Simulation summary

Calculations on an H atom (neighbours Ga at 1.54 Å (which has 3 O); nearest O at 2.68 and 2.73 Å; H at 2.07 Å) at an O vacancy holding two H (charge 0; as two H on metals; the missing O was bonded to 1 Ga and 3 Zn; nearest metals Zn at 2.0 Å, Ga at 2.2 Å, Zn at 2.3 Å, Zn at 2.3 Å and Ga at 3.3 Å) in amorphous Ga-Zn oxide (Ga:Zn = 1:2) with HSE06 on r²SCAN geometries (remark: such values missed their lab check, which had only other elements; a learned potential made the glass) yield a ²H quadrupole coupling C_Q (eQV_zz/h) of 0.085 MHz and an asymmetry parameter η of the electric field gradient tensor of 0.04.
Calculations on an H atom (of a hydroxyl; nearest O at 1.013 and 1.56 Å; its O has In at 2.25 Å (which has 5 O), In at 2.28 Å (6 O), In at 2.36 Å (7 O)) at interstitial H (charge -1; as a hydroxyl; nearest metals In at 2.5 Å, In at 2.5 Å, In at 2.6 Å, In at 2.8 Å and In at 3.2 Å) in a-InGaO (In:Ga = 3:1) with LAK on r²SCAN geometries (remark: such values missed their lab check, which had only other elements; a learned potential made the glass; metals trap two of the electrons, and in HSE06 such forms are almost never as stable as charge +1; includes a lasting rearrangement of the glass) yield a ²H quadrupole coupling C_Q (eQV_zz/h) of 0.157 MHz and an asymmetry parameter η of the electric field gradient tensor of 0.09.